Computed values

crystal; symmetry; system; method; remark; energy of formation [eV]
In6AsSb5; C2; neutral antimony monovacancy (site 3 of 5), 36-atom simulation cell, with respect to the elemental phases; DFT (LDA); doubtful: it includes the strain energy of another functional's geometry; 2.52
ZrTaV2Ge2; P4mm; neutral zirconium interstitial, 24-atom simulation cell, with respect to the elemental phases; r²SCAN+SOC; -; 8.19
Au3In4Sb2; P3m1; neutral indium interstitial, 36-atom simulation cell, with respect to the elemental phases; DFT-r2SCAN; doubtful: the cell, or its vacuum, may be too small for this result; 1.61
Mg6LaSc; P4/mmm; neutral scandium-on-lanthanum antisite defect, 32-atom simulation cell, with respect to the elemental phases; DFT-PBEsol; -; 0.39
Ti2Nb3CN4; P-6m2; neutral N vacancy (next to 3 Nb and 3 Ti), 40-atom cell, from the pure elements; DFT-PBEsol; -; 3.57
Ba8SrPt4; P-1; neutral carbon interstitial, 26-atom simulation cell, with respect to the elemental phases; r²SCAN+D3(BJ)+SOC; doubtful: it includes the strain energy of another functional's geometry; 1.99
Ga2AlSb3; Pmm2; neutral gallium-on-antimony antisite defect (site 1 of 4), 24-atom simulation cell, with respect to the elemental phases; DFT (LDA); doubtful: it includes the strain energy of another functional's geometry; 1.55
CdZn2Se2Te; P3m1; neutral zinc monovacancy (next to 1 Se and 3 Te), 24-atom simulation cell, with respect to the elemental phases; DFT-PBEsol; doubtful; 2.31
GaAlSb2; C222; neutral hydrogen interstitial, 24-atom simulation cell, with respect to the elemental phases; r²SCAN+D3(BJ); -; 1.64
ZrSHBr; -; neutral zirconium monovacancy in a sheet, 48-atom simulation cell, with respect to the elemental phases; PET-OMat-S (machine-learned potential); -; 4.51
TaNb6C3N4; Cm; neutral tantalum-on-niobium antisite defect (site 6 of 6), 42-atom simulation cell, with respect to the elemental phases; vdW-DF; doubtful: it includes the strain energy of another functional's geometry; -0.08
Hf3AlCN; P-3m1; neutral hafnium monovacancy (next to 6 C), 48-atom simulation cell, with respect to the elemental phases; DFT-r2SCAN; -; 7.66